Relaxed structures from a DFT study of interstitial W at the 90° Shockley partial in Si (Fd-3m)

They can include metastable forms and reference structures, such as a clean host or a free molecule. Learned potentials proposed many of the starting structures, and made any amorphous part.

The defect in the dipole's cell (Si576W, charge -2), relaxed in r2SCAN:
577
Lattice="18.8433 -18.9121 -0.0004 21.0148 18.9121 -0.0003 0 0 15.3992" pbc="T T T"
Si 16.573 -15.343 0.045
Si 16.468 -12.984 0.022
Si 23.088 -12.986 0.041
Si 18.68 -12.197 0.026
Si 25.259 -12.147 0.043
Si 11.928 -9.862 0.015
Si 25.226 -9.813 0.005
Si 7.474 -6.664 0.037
Si 9.703 -5.794 0.037
Si 31.856 -2.806 0.004
Si 27.925 0.317 0
Si 35.382 2.766 0.038
Si 30.748 3.33 0.02
Si 30.724 5.758 0.016
Si 32.952 6.65 0.02
Si 26.253 9.05 0.006
Si 28.493 9.848 0.02
Si 21.755 12.213 0.017
Si 17.353 13.003 0.005
Si 23.972 12.999 0.032
Si 17.267 15.354 0.027
Si 19.443 16.162 0.043
Si 21.016 -16.149 0.073
Si 9.694 -3.377 0.06
Si 5.074 -2.749 0.085
Si 31.675 -0.429 0.066
Si 38.028 -0.384 0.082
Si 2.503 0.406 0.14
Si 35.803 0.42 0.07
Si 8.646 2.901 0.127
Si 4.346 3.572 0.087
Si 23.878 15.359 0.06
Si 4.753 -0.391 0.228
Si 9.091 0.621 0.52
Si 11.352 0.629 1.436
Si 15.728 -0.397 1.714
Si 13.141 -3.477 1.829
Si 15.439 -2.744 1.836
Si 17.984 0.395 1.791
Si 18.272 2.745 1.839
Si 11.771 2.912 1.793
Si 13.983 3.601 1.819
Si 13.106 -13.015 1.948
Si 15.328 -12.206 1.943
Si 15.296 -9.838 1.919
Si 21.945 -9.843 1.927
Si 28.519 -9.782 1.888
Si 17.525 -9.053 1.916
Si 10.811 -9.037 1.942
Si 24.138 -9.033 1.928
Si 30.745 -6.766 1.918
Si 17.554 -6.692 1.886
Si 24.155 -6.691 1.903
Si 10.823 -6.631 1.95
Si 32.929 -5.964 1.915
Si 13.079 -5.859 1.878
Si 19.784 -5.9 1.89
Si 26.355 -5.911 1.899
Si 26.408 -3.576 1.898
Si 32.868 -3.636 1.927
Si 19.886 -3.542 1.862
Si 22.119 -2.737 1.874
Si 22.36 -0.385 1.854
Si 24.599 0.416 1.873
Si 24.947 2.755 1.888
Si 27.249 3.484 1.913
Si 20.507 3.551 1.862
Si 14.049 5.94 1.856
Si 20.624 5.91 1.884
Si 27.328 5.859 1.918
Si 29.596 6.609 1.933
Si 16.255 6.709 1.875
Si 22.858 6.701 1.9
Si 9.687 6.812 1.873
Si 29.608 9.016 1.941
Si 16.279 9.054 1.901
Si 22.895 9.064 1.919
Si 11.904 9.826 1.887
Si 25.129 9.845 1.932
Si 18.477 9.858 1.91
Si 18.444 12.211 1.932
Si 20.644 13.004 1.945
Si 17.707 -16.141 1.979
Si 19.901 -15.348 1.991
Si 19.791 -12.992 1.957
Si 21.987 -12.196 1.961
Si 6.32 -5.891 1.966
Si 6.249 -3.517 2
Si 28.6 -2.861 1.973
Si 35.013 -2.761 1.951
Si 8.467 -2.65 2.018
Si 34.784 -0.398 2.003
Si 39.062 0.414 2.024
Si 31.995 2.66 1.968
Si 5.443 2.77 2.023
Si 34.203 3.532 1.962
Si 7.569 3.667 2.039
Si 7.51 6 1.974
Si 25.107 12.216 1.953
Si 20.548 15.36 1.97
Si 22.744 16.153 1.99
Si 1.443 -0.396 2.058
Si 32.572 0.349 2.065
Si 5.814 0.422 2.181
Si 29.361 -0.626 2.309
Si 8.089 -0.311 2.377
Si 12.368 -0.304 3.431
Si 14.658 0.404 3.615
Si 12.02 -2.647 3.744
Si 19.041 -0.4 3.732
Si 14.989 2.749 3.735
Si 10.771 3.764 3.742
Si 18.636 -9.843 3.847
Si 14.163 -9.056 3.84
Si 20.848 -9.048 3.848
Si 27.418 -9.038 3.818
Si 14.19 -6.675 3.808
Si 20.875 -6.691 3.82
Si 27.418 -6.719 3.82
Si 29.637 -6.04 3.837
Si 16.442 -5.906 3.805
Si 23.085 -5.885 3.825
Si 29.662 -3.739 3.835
Si 16.538 -3.542 3.77
Si 23.175 -3.529 3.809
Si 18.796 -2.754 3.783
Si 25.391 -2.74 3.816
Si 31.321 -0.598 3.819
Si 25.675 -0.392 3.786
Si 21.281 0.411 3.766
Si 28.36 2.663 3.841
Si 21.585 2.761 3.79
Si 17.21 3.54 3.766
Si 23.847 3.552 3.811
Si 17.319 5.896 3.795
Si 23.96 5.914 3.826
Si 10.778 6.07 3.785
Si 12.997 6.748 3.786
Si 19.534 6.7 3.811
Si 26.217 6.678 3.842
Si 13.001 9.068 3.809
Si 19.569 9.059 3.832
Si 15.196 9.851 3.825
Si 21.785 9.851 3.846
Si 15.166 12.188 3.849
Si 21.015 -16.152 3.925
Si 16.562 -15.351 3.898
Si 16.461 -12.992 3.873
Si 23.086 -12.99 3.892
Si 18.673 -12.203 3.877
Si 25.257 -12.153 3.894
Si 11.925 -9.864 3.866
Si 25.224 -9.82 3.856
Si 7.475 -6.665 3.886
Si 9.704 -5.794 3.886
Si 9.695 -3.377 3.908
Si 31.801 -2.889 3.853
Si 5.075 -2.75 3.936
Si 37.999 -0.389 3.949
Si 27.935 0.322 3.873
Si 35.37 2.75 3.894
Si 30.714 3.36 3.868
Si 4.346 3.569 3.938
Si 30.711 5.775 3.863
Si 32.945 6.648 3.87
Si 26.25 9.056 3.856
Si 28.494 9.846 3.868
Si 21.757 12.211 3.868
Si 17.346 13.007 3.859
Si 23.973 12.998 3.882
Si 17.253 15.357 3.883
Si 23.88 15.358 3.911
Si 19.432 16.162 3.897
Si 2.502 0.403 3.997
Si 35.758 0.401 3.956
Si 8.646 2.9 3.976
Si 4.753 -0.393 4.081
Si 9.096 0.621 4.367
Si 11.356 0.63 5.285
Si 15.726 -0.396 5.57
Si 11.771 2.913 5.642
Si 28.519 -9.79 5.737
Si 30.736 -6.79 5.75
Si 17.548 -6.698 5.736
Si 13.078 -5.859 5.728
Si 19.778 -5.904 5.74
Si 26.356 -5.914 5.741
Si 26.433 -3.578 5.729
Si 13.139 -3.477 5.679
Si 19.878 -3.544 5.717
Si 28.635 -2.845 5.736
Si 15.435 -2.743 5.687
Si 22.108 -2.737 5.729
Si 22.346 -0.383 5.692
Si 17.981 0.394 5.651
Si 24.585 0.407 5.695
Si 18.271 2.744 5.692
Si 24.944 2.751 5.734
Si 13.984 3.598 5.667
Si 20.506 3.551 5.717
Si 14.051 5.937 5.706
Si 20.623 5.91 5.736
Si 16.256 6.708 5.721
Si 9.686 6.806 5.723
Si 16.279 9.052 5.744
Si 11.906 9.81 5.739
Si 17.704 -16.145 5.828
Si 19.898 -15.35 5.841
Si 13.083 -13.044 5.796
Si 19.79 -12.995 5.807
Si 15.309 -12.224 5.792
Si 21.985 -12.198 5.811
Si 15.287 -9.851 5.768
Si 21.944 -9.844 5.777
Si 17.517 -9.062 5.766
Si 10.81 -9.036 5.793
Si 24.137 -9.034 5.776
Si 24.155 -6.692 5.752
Si 10.823 -6.63 5.8
Si 32.908 -5.954 5.774
Si 6.321 -5.892 5.816
Si 32.851 -3.617 5.801
Si 6.252 -3.518 5.849
Si 34.99 -2.744 5.802
Si 29.013 -0.533 5.776
Si 34.584 -0.396 5.828
Si 31.927 2.628 5.795
Si 27.246 3.498 5.756
Si 34.159 3.491 5.806
Si 27.322 5.87 5.77
Si 7.509 5.997 5.824
Si 29.591 6.613 5.789
Si 22.857 6.701 5.753
Si 29.607 9.019 5.794
Si 22.896 9.063 5.77
Si 25.128 9.848 5.783
Si 18.477 9.856 5.758
Si 18.444 12.21 5.78
Si 25.108 12.217 5.804
Si 20.643 13.003 5.794
Si 20.546 15.358 5.817
Si 22.743 16.15 5.84
Si 8.47 -2.651 5.867
Si 1.436 -0.4 5.912
Si 32.229 0.254 5.851
Si 39.051 0.408 5.877
Si 5.445 2.768 5.873
Si 7.57 3.665 5.888
Si 5.823 0.421 6.029
Si 8.096 -0.311 6.224
Si 12.367 -0.304 7.281
Si 14.653 0.406 7.468
Si 29.624 -3.755 7.647
Si 16.534 -3.543 7.619
Si 18.79 -2.753 7.635
Si 12.02 -2.648 7.595
Si 19.053 -0.4 7.588
Si 25.602 -0.393 7.633
Si 27.829 0.313 7.575
Si 21.3 0.409 7.626
Si 14.986 2.751 7.588
Si 21.589 2.759 7.643
Si 17.207 3.541 7.617
Si 10.771 3.763 7.593
Si 17.318 5.898 7.644
Si 10.779 6.068 7.636
Si 12.999 6.741 7.638
Si 16.553 -15.357 7.742
Si 16.455 -12.997 7.72
Si 23.087 -12.991 7.741
Si 18.669 -12.206 7.725
Si 25.256 -12.154 7.743
Si 11.922 -9.868 7.714
Si 18.634 -9.847 7.696
Si 25.222 -9.822 7.704
Si 14.16 -9.059 7.689
Si 20.847 -9.051 7.697
Si 27.416 -9.045 7.665
Si 7.475 -6.664 7.737
Si 14.189 -6.676 7.657
Si 20.873 -6.693 7.67
Si 27.414 -6.727 7.662
Si 29.632 -6.054 7.662
Si 16.441 -5.907 7.655
Si 23.084 -5.889 7.673
Si 9.704 -5.793 7.736
Si 23.183 -3.535 7.654
Si 31.744 -2.856 7.723
Si 25.402 -2.747 7.651
Si 28.34 2.641 7.674
Si 35.356 2.745 7.733
Si 30.701 3.34 7.715
Si 23.852 3.547 7.662
Si 30.705 5.763 7.716
Si 23.962 5.91 7.678
Si 32.938 6.641 7.718
Si 19.533 6.7 7.662
Si 26.216 6.684 7.694
Si 13.003 9.059 7.66
Si 19.569 9.058 7.681
Si 26.249 9.06 7.709
Si 15.198 9.841 7.67
Si 28.493 9.849 7.72
Si 21.785 9.851 7.696
Si 15.166 12.175 7.686
Si 21.758 12.21 7.716
Si 17.342 13.007 7.702
Si 23.974 12.996 7.732
Si 17.25 15.36 7.719
Si 19.428 16.161 7.74
Si 21.018 -16.152 7.772
Si 9.695 -3.376 7.759
Si 5.078 -2.752 7.784
Si 37.945 -0.394 7.775
Si 2.516 0.405 7.837
Si 35.677 0.387 7.756
Si 8.647 2.899 7.826
Si 4.347 3.569 7.786
Si 23.883 15.355 7.759
Si 31.179 -0.575 7.852
Si 4.763 -0.393 7.927
Si 9.096 0.62 8.218
Si 11.355 0.63 9.135
Si 29.028 -0.572 9.328
Si 15.726 -0.396 9.418
Si 13.14 -3.477 9.53
Si 15.436 -2.743 9.538
Si 17.98 0.395 9.5
Si 18.27 2.744 9.541
Si 11.771 2.913 9.493
Si 13.984 3.6 9.521
Si 13.09 -13.032 9.644
Si 15.316 -12.217 9.64
Si 15.29 -9.846 9.617
Si 21.946 -9.842 9.626
Si 28.519 -9.788 9.586
Si 17.52 -9.058 9.615
Si 10.811 -9.036 9.641
Si 24.14 -9.031 9.626
Si 30.734 -6.782 9.585
Si 17.55 -6.695 9.585
Si 24.16 -6.687 9.6
Si 10.823 -6.63 9.649
Si 32.916 -5.973 9.609
Si 13.078 -5.859 9.577
Si 19.781 -5.902 9.59
Si 26.364 -5.911 9.585
Si 26.438 -3.572 9.578
Si 32.863 -3.643 9.619
Si 19.88 -3.542 9.562
Si 28.657 -2.875 9.566
Si 34.999 -2.759 9.647
Si 22.11 -2.736 9.572
Si 22.362 -0.383 9.564
Si 24.609 0.405 9.582
Si 31.952 2.638 9.648
Si 24.949 2.75 9.589
Si 27.252 3.489 9.6
Si 20.506 3.55 9.567
Si 14.05 5.939 9.56
Si 20.623 5.909 9.587
Si 27.325 5.863 9.615
Si 29.592 6.614 9.638
Si 16.255 6.708 9.571
Si 22.857 6.701 9.603
Si 9.686 6.808 9.574
Si 29.607 9.02 9.643
Si 16.279 9.052 9.593
Si 22.895 9.063 9.62
Si 11.904 9.816 9.582
Si 25.129 9.846 9.637
Si 18.477 9.856 9.606
Si 18.443 12.209 9.623
Si 20.643 13.003 9.64
Si 17.705 -16.144 9.669
Si 19.899 -15.349 9.686
Si 19.791 -12.993 9.654
Si 21.987 -12.196 9.659
Si 6.321 -5.892 9.667
Si 6.252 -3.518 9.7
Si 8.47 -2.651 9.718
Si 1.44 -0.399 9.737
Si 34.639 -0.406 9.703
Si 32.34 0.28 9.721
Si 39.056 0.41 9.683
Si 5.444 2.769 9.722
Si 34.175 3.507 9.654
Si 7.569 3.666 9.738
Si 7.51 5.997 9.673
Si 25.109 12.216 9.656
Si 20.548 15.358 9.661
Si 22.745 16.15 9.684
Si 5.822 0.422 9.88
Si 8.095 -0.311 10.076
Si 12.366 -0.304 11.132
Si 14.654 0.405 11.317
Si 12.019 -2.648 11.445
Si 19.048 -0.399 11.438
Si 28.073 0.3 11.36
Si 14.988 2.749 11.438
Si 10.771 3.764 11.443
Si 18.639 -9.84 11.545
Si 14.166 -9.053 11.538
Si 20.852 -9.045 11.546
Si 27.422 -9.031 11.514
Si 14.192 -6.672 11.507
Si 20.88 -6.687 11.518
Si 27.425 -6.71 11.51
Si 29.643 -6.023 11.499
Si 16.444 -5.904 11.505
Si 23.092 -5.881 11.521
Si 29.675 -3.716 11.504
Si 16.54 -3.541 11.47
Si 23.185 -3.524 11.494
Si 18.798 -2.752 11.485
Si 25.403 -2.732 11.488
Si 25.756 -0.391 11.464
Si 21.291 0.409 11.477
Si 28.392 2.656 11.509
Si 21.589 2.759 11.494
Si 17.208 3.541 11.467
Si 23.851 3.549 11.51
Si 17.318 5.898 11.494
Si 23.962 5.911 11.528
Si 10.778 6.07 11.486
Si 19.533 6.701 11.511
Si 26.222 6.668 11.546
Si 12.996 6.751 11.489
Si 13 9.073 11.509
Si 19.569 9.06 11.531
Si 15.199 9.843 11.519
Si 21.785 9.852 11.546
Si 15.171 12.176 11.535
Si 17.35 13.002 11.549
Si 21.016 -16.15 11.62
Si 16.568 -15.347 11.589
Si 16.464 -12.988 11.568
Si 23.088 -12.988 11.59
Si 18.677 -12.2 11.574
Si 25.259 -12.15 11.592
Si 11.928 -9.859 11.564
Si 25.227 -9.815 11.554
Si 7.475 -6.666 11.588
Si 9.704 -5.795 11.586
Si 9.694 -3.378 11.609
Si 31.833 -2.908 11.571
Si 5.076 -2.75 11.633
Si 38.018 -0.388 11.606
Si 35.788 0.408 11.575
Si 35.376 2.756 11.579
Si 30.735 3.37 11.56
Si 4.346 3.571 11.636
Si 30.72 5.782 11.565
Si 32.952 6.655 11.568
Si 26.252 9.049 11.561
Si 28.494 9.845 11.572
Si 21.756 12.212 11.564
Si 23.972 12.998 11.581
Si 17.26 15.351 11.566
Si 23.88 15.358 11.608
Si 19.438 16.16 11.585
Si 31.459 -0.609 11.735
Si 2.503 0.404 11.679
Si 8.646 2.901 11.677
Si 4.753 -0.392 11.773
Si 9.094 0.621 12.07
Si 29.407 -0.642 13.013
Si 11.354 0.631 12.985
Si 15.725 -0.396 13.269
Si 11.77 2.914 13.343
Si 28.52 -9.781 13.435
Si 30.744 -6.758 13.425
Si 17.556 -6.69 13.434
Si 13.079 -5.859 13.427
Si 19.787 -5.898 13.439
Si 26.357 -5.906 13.431
Si 26.403 -3.571 13.414
Si 13.14 -3.477 13.379
Si 19.893 -3.539 13.414
Si 28.6 -2.87 13.369
Si 15.437 -2.743 13.387
Si 22.128 -2.736 13.424
Si 22.393 -0.386 13.386
Si 17.979 0.396 13.35
Si 24.65 0.41 13.383
Si 18.27 2.746 13.392
Si 24.958 2.751 13.432
Si 27.266 3.456 13.448
Si 13.983 3.601 13.369
Si 20.506 3.552 13.416
Si 14.049 5.941 13.408
Si 20.623 5.911 13.436
Si 16.255 6.709 13.421
Si 9.687 6.812 13.423
Si 16.28 9.053 13.443
Si 11.903 9.832 13.435
Si 17.708 -16.14 13.522
Si 19.902 -15.347 13.537
Si 13.11 -13.009 13.495
Si 19.793 -12.991 13.505
Si 15.331 -12.202 13.49
Si 21.988 -12.195 13.509
Si 15.298 -9.835 13.467
Si 21.946 -9.841 13.476
Si 17.528 -9.051 13.465
Si 10.812 -9.037 13.493
Si 24.14 -9.031 13.474
Si 24.158 -6.689 13.45
Si 10.823 -6.631 13.5
Si 32.936 -5.979 13.472
Si 6.32 -5.891 13.516
Si 32.885 -3.655 13.497
Si 6.25 -3.517 13.549
Si 35.022 -2.764 13.497
Si 34.816 -0.397 13.522
Si 32.618 0.363 13.501
Si 39.065 0.415 13.548
Si 32 2.668 13.481
Si 34.208 3.538 13.504
Si 27.337 5.841 13.467
Si 7.51 6.001 13.524
Si 29.6 6.607 13.492
Si 22.857 6.702 13.452
Si 29.609 9.015 13.496
Si 22.895 9.064 13.47
Si 25.128 9.846 13.484
Si 18.478 9.856 13.457
Si 18.445 12.21 13.476
Si 25.107 12.216 13.504
Si 20.644 13.004 13.491
Si 20.548 15.36 13.512
Si 22.745 16.153 13.535
Si 8.468 -2.651 13.568
Si 1.445 -0.396 13.596
Si 5.443 2.771 13.572
Si 7.569 3.668 13.588
Si 5.814 0.422 13.728
Si 8.09 -0.312 13.925
Si 12.364 -0.305 14.981
Si 14.651 0.406 15.165
Si 16.541 -3.541 15.318
Si 18.8 -2.752 15.331
Si 12.019 -2.649 15.295
Si 19.064 -0.399 15.278
Si 25.654 -0.369 15.343
Si 21.316 0.406 15.31
Si 14.986 2.751 15.286
Si 21.594 2.758 15.338
Si 17.207 3.543 15.316
Si 10.77 3.765 15.293
Si 17.317 5.901 15.345
Si 10.778 6.071 15.336
Si 12.996 6.752 15.337
Si 18.64 -9.838 15.396
Si 14.166 -9.054 15.389
Si 20.853 -9.045 15.397
Si 27.422 -9.03 15.365
Si 14.192 -6.673 15.357
Si 20.88 -6.687 15.369
Si 27.404 -6.704 15.364
Si 29.643 -6.074 15.374
Si 16.445 -5.904 15.354
Si 23.093 -5.882 15.373
Si 29.678 -3.781 15.369
Si 23.2 -3.526 15.354
Si 25.416 -2.728 15.357
W 29.516 -1.396 15.371
Si 28.382 2.646 15.397
Si 23.857 3.546 15.356
Si 23.964 5.909 15.374
Si 19.532 6.703 15.361
Si 26.223 6.668 15.389
Si 13 9.075 15.358
Si 19.568 9.061 15.382
Si 15.203 9.837 15.374
Si 21.784 9.853 15.396
Si 15.178 12.167 15.396
